DFT results

With r²SCAN shifted to the HSE06 gap, we obtain for lanthanum gadolinium sulfide (LaGd3S6) (#11) a theoretical onset–gap separation (E_onset − E_gap) of 0.67 eV, a threshold energy for direct absorption of 10 per micrometer of 3.47 eV, a direct absorption coefficient at 589 nm of 0.021 per μm and an ideal PCE at 0.5 μm absorber thickness (direct transitions only) of 8.6 %.

With r²SCAN+rVV10 shifted to the HSE06 gap, we obtain for Zr6CI12 (R-3) a theoretical onset–gap separation (E_onset − E_gap) of 0.12 eV, a threshold energy for direct absorption of 10 per micrometer of 1.44 eV, a direct absorption coefficient at 589 nm of 11 per μm and an ideal PCE at 0.5 μm absorber thickness (direct transitions only) of 18.3 %.

Calculations on Cu3Ga3Te4Se2 (#9) with r²SCAN+rVV10 shifted to the HSE06 gap yield a theoretical onset–gap separation (E_onset − E_gap) of 0.08 eV, a threshold energy for direct absorption of 10 per micrometer of 2.17 eV, a direct absorption coefficient at 589 nm of 8.4 per μm and an ideal PCE at 0.5 μm absorber thickness (direct transitions only) of 30.1 %.

With r²SCAN+rVV10 shifted to the HSE06 gap, we obtain for C7H6N4S3 (#4) a theoretical onset–gap separation (E_onset − E_gap) of 0.00 eV, a threshold energy for direct absorption of 10 per micrometer of 1.91 eV, a direct absorption coefficient at 589 nm of 18 per μm and an ideal PCE at 0.5 μm absorber thickness (direct transitions only) of 26.9 %.

With r²SCAN shifted to the HSE06 gap, we obtain for PbPuO5 (C2/c) a theoretical onset–gap separation (E_onset − E_gap) of 0.00 eV, a threshold energy for direct absorption of 10 per micrometer of 2.23 eV, a direct absorption coefficient at 589 nm of 5.8 per μm and an ideal PCE at 0.5 μm absorber thickness (direct transitions only) of 24.8 %.

With r²SCAN+rVV10 shifted to the HSE06 gap, we obtain for K2CaYbBi2 (P-4m2) a theoretical onset–gap separation (E_onset − E_gap) of 0.24 eV, a threshold energy for direct absorption of 10 per micrometer of 1.70 eV, a direct absorption coefficient at 589 nm of 7.8 per μm and an ideal PCE at 0.5 μm absorber thickness (direct transitions only) of 26.3 %.

With r²SCAN+rVV10 shifted to the HSE06 gap, we obtain for CsPuHBr6 (P1) a theoretical onset–gap separation (E_onset − E_gap) of 0.06 eV, a threshold energy for direct absorption of 10 per micrometer of 3.93 eV, a direct absorption coefficient at 589 nm of 1.5 per μm and an ideal PCE at 0.5 μm absorber thickness (direct transitions only) of 18.6 %.

Calculations on LiAg2CuBr4 (Pmn21) with r²SCAN+rVV10 shifted to the HSE06 gap yield a theoretical onset–gap separation (E_onset − E_gap) of 0.04 eV, a threshold energy for direct absorption of 10 per micrometer of 4.72 eV, a direct absorption coefficient at 589 nm of 0.00 per μm and an ideal PCE at 0.5 μm absorber thickness (direct transitions only) of 7.2 %.

Calculations on sodium copper arsenide (Na5CuAs2) (#194) with r²SCAN shifted to the HSE06 gap yield a theoretical onset–gap separation (E_onset − E_gap) of 0.66 eV, a threshold energy for direct absorption of 10 per micrometer of 2.19 eV, a direct absorption coefficient at 589 nm of 7.9 per μm and an ideal PCE at 0.5 μm absorber thickness (direct transitions only) of 17.3 %.

With r²SCAN+rVV10 shifted to the HSE06 gap, we obtain for C18H13N5 (#2) a theoretical onset–gap separation (E_onset − E_gap) of 0.00 eV, a threshold energy for direct absorption of 10 per micrometer of 3.68 eV, a direct absorption coefficient at 589 nm of 0.00 per μm and an ideal PCE at 0.5 μm absorber thickness (direct transitions only) of 19.4 %.

With r²SCAN+rVV10 shifted to the HSE06 gap, we obtain for rubidium iridium selenide (RbIrSe2) (#164) a theoretical onset–gap separation (E_onset − E_gap) of 0.21 eV, a threshold energy for direct absorption of 10 per micrometer of 2.60 eV, a direct absorption coefficient at 589 nm of 0.00 per μm and an ideal PCE at 0.5 μm absorber thickness (direct transitions only) of 15.9 %.

Calculations on KAg2PSeS3 (#8) with r²SCAN shifted to the HSE06 gap yield a theoretical onset–gap separation (E_onset − E_gap) of 1.14 eV, a threshold energy for direct absorption of 10 per micrometer of 3.40 eV, a direct absorption coefficient at 589 nm of 0.00 per μm and an ideal PCE at 0.5 μm absorber thickness (direct transitions only) of 2.3 %.

With r²SCAN+rVV10 shifted to the HSE06 gap, we obtain for cesium zinc gallium arsenide (CsZnGaAs2) (#12) a theoretical onset–gap separation (E_onset − E_gap) of 0.26 eV, a threshold energy for direct absorption of 10 per micrometer of 2.41 eV, a direct absorption coefficient at 589 nm of 5.4 per μm and an ideal PCE at 0.5 μm absorber thickness (direct transitions only) of 23.7 %.

With r²SCAN+rVV10 shifted to the HSE06 gap, we obtain for Rb3Ac2UTe6 (C2/m) a theoretical onset–gap separation (E_onset − E_gap) of 0.04 eV, a threshold energy for direct absorption of 10 per micrometer of 3.62 eV, a direct absorption coefficient at 589 nm of 4.4 per μm and an ideal PCE at 0.5 μm absorber thickness (direct transitions only) of 25.7 %.

Calculations on PuI2F (#160) with r²SCAN+rVV10 shifted to the HSE06 gap yield a theoretical onset–gap separation (E_onset − E_gap) of 0.06 eV, a threshold energy for direct absorption of 10 per micrometer of 2.91 eV, a direct absorption coefficient at 589 nm of 0.00 per μm and an ideal PCE at 0.5 μm absorber thickness (direct transitions only) of 9.4 %.

Calculations on Tl3UBr2Cl6 (C2/m) with r²SCAN+rVV10 shifted to the HSE06 gap yield a theoretical onset–gap separation (E_onset − E_gap) of 0.15 eV, a threshold energy for direct absorption of 10 per micrometer of 1.84 eV, a direct absorption coefficient at 589 nm of 10 per μm and an ideal PCE at 0.5 μm absorber thickness (direct transitions only) of 26.9 %.

Calculations on yttrium silver selenide (YAgSe2) (#166) with r²SCAN+rVV10 shifted to the HSE06 gap yield a theoretical onset–gap separation (E_onset − E_gap) of 0.92 eV, a threshold energy for direct absorption of 10 per micrometer of 3.55 eV, a direct absorption coefficient at 589 nm of 0.00 per μm and an ideal PCE at 0.5 μm absorber thickness (direct transitions only) of 2.4 %.

With r²SCAN+rVV10 shifted to the HSE06 gap, we obtain for gallium uranium bromide (GaUBr6) (#12) a theoretical onset–gap separation (E_onset − E_gap) of 0.03 eV, a threshold energy for direct absorption of 10 per micrometer of 1.70 eV, a direct absorption coefficient at 589 nm of 22 per μm and an ideal PCE at 0.5 μm absorber thickness (direct transitions only) of 30.6 %.

With r²SCAN+U shifted to the HSE06 gap, we obtain for magnesium nickel iridium oxide (MgNi2IrO6) (#146) a theoretical onset–gap separation (E_onset − E_gap) of 0.18 eV, a threshold energy for direct absorption of 10 per micrometer of 1.09 eV, a direct absorption coefficient at 589 nm of 42 per μm and an ideal PCE at 0.5 μm absorber thickness (direct transitions only) of 24.3 %.

Calculations on Nb3SeI4Br3 (P3m1) with r²SCAN+rVV10 shifted to the HSE06 gap yield a theoretical onset–gap separation (E_onset − E_gap) of 0.00 eV, a threshold energy for direct absorption of 10 per micrometer of 1.71 eV, a direct absorption coefficient at 589 nm of 13 per μm and an ideal PCE at 0.5 μm absorber thickness (direct transitions only) of 32.1 %.

With r²SCAN shifted to the HSE06 gap, we obtain for RbAg(SO4)2 (#12) a theoretical onset–gap separation (E_onset − E_gap) of 0.01 eV, a threshold energy for direct absorption of 10 per micrometer of 1.88 eV, a direct absorption coefficient at 589 nm of 19 per μm and an ideal PCE at 0.5 μm absorber thickness (direct transitions only) of 28.5 %.

Calculations on potassium bismuth titanium sulfide (K3Bi3TiS8) (#166) with r²SCAN+rVV10 shifted to the HSE06 gap yield a theoretical onset–gap separation (E_onset − E_gap) of 0.00 eV, a threshold energy for direct absorption of 10 per micrometer of 2.02 eV and an ideal PCE at 0.5 μm absorber thickness (direct transitions only) of 22.5 %.

With r²SCAN+U shifted to the HSE06 gap, we obtain for Cs2Rb4ZnFeO5 (#8) a theoretical onset–gap separation (E_onset − E_gap) of 0.13 eV, a threshold energy for direct absorption of 10 per micrometer of 3.59 eV, a direct absorption coefficient at 589 nm of 0.00 per μm and an ideal PCE at 0.5 μm absorber thickness (direct transitions only) of 10.0 %.

Calculations on AgNiP4O12 (C2/c) with r²SCAN+U shifted to the HSE06 gap yield a theoretical onset–gap separation (E_onset − E_gap) of 0.06 eV, a threshold energy for direct absorption of 10 per micrometer of 3.24 eV, a direct absorption coefficient at 589 nm of 0.00 per μm and an ideal PCE at 0.5 μm absorber thickness (direct transitions only) of 11.6 %.

Calculations on CdZnSi2P4 (#82) with r²SCAN shifted to the HSE06 gap yield a theoretical onset–gap separation (E_onset − E_gap) of 0.58 eV, a threshold energy for direct absorption of 10 per micrometer of 3.17 eV, a direct absorption coefficient at 589 nm of 0.00 per μm and an ideal PCE at 0.5 μm absorber thickness (direct transitions only) of 8.3 %.

With r²SCAN+rVV10 shifted to the HSE06 gap, we obtain for aluminum selenide (AlSe) (#187) a theoretical onset–gap separation (E_onset − E_gap) of 1.10 eV, a threshold energy for direct absorption of 10 per micrometer of 3.31 eV, a direct absorption coefficient at 589 nm of 0.00 per μm and an ideal PCE at 0.5 μm absorber thickness (direct transitions only) of 2.7 %.

Calculations on plutonium vanadium oxide (PuVO5) (#15) with r²SCAN shifted to the HSE06 gap yield a theoretical onset–gap separation (E_onset − E_gap) of 0.18 eV, a threshold energy for direct absorption of 10 per micrometer of 2.91 eV, a direct absorption coefficient at 589 nm of 0.00 per μm and an ideal PCE at 0.5 μm absorber thickness (direct transitions only) of 10.6 %.

Calculations on the Rb-K-Li-Bi compound Rb3KLi2Bi2 (#156) with r²SCAN+rVV10 shifted to the HSE06 gap yield a theoretical onset–gap separation (E_onset − E_gap) of 0.21 eV, a threshold energy for direct absorption of 10 per micrometer of 1.90 eV, a direct absorption coefficient at 589 nm of 25 per μm and an ideal PCE at 0.5 μm absorber thickness (direct transitions only) of 14.9 %.

Calculations on PbYSbI2 (#156) with r²SCAN+rVV10 shifted to the HSE06 gap yield a theoretical onset–gap separation (E_onset − E_gap) of 0.98 eV, a threshold energy for direct absorption of 10 per micrometer of 2.60 eV, a direct absorption coefficient at 589 nm of 0.00 per μm and an ideal PCE at 0.5 μm absorber thickness (direct transitions only) of 6.7 %.

Calculations on NaPuGe2Br8 (#10) with r²SCAN+rVV10 shifted to the HSE06 gap yield a theoretical onset–gap separation (E_onset − E_gap) of 0.41 eV, a threshold energy for direct absorption of 10 per micrometer of 4.60 eV, a direct absorption coefficient at 589 nm of 0.00 per μm and an ideal PCE at 0.5 μm absorber thickness (direct transitions only) of 1.7 %.

Calculations on Eu(CO3)F (#5) with r²SCAN shifted to the HSE06 gap yield a theoretical onset–gap separation (E_onset − E_gap) of 0.00 eV, a threshold energy for direct absorption of 10 per micrometer of 2.43 eV, a direct absorption coefficient at 589 nm of 0.00 per μm and an ideal PCE at 0.5 μm absorber thickness (direct transitions only) of 16.8 %.

Calculations on beta-CsSb with r²SCAN+rVV10 shifted to the HSE06 gap yield a theoretical onset–gap separation (E_onset − E_gap) of 0.11 eV, a threshold energy for direct absorption of 10 per micrometer of 1.95 eV, a direct absorption coefficient at 589 nm of 13 per μm and an ideal PCE at 0.5 μm absorber thickness (direct transitions only) of 29.6 %.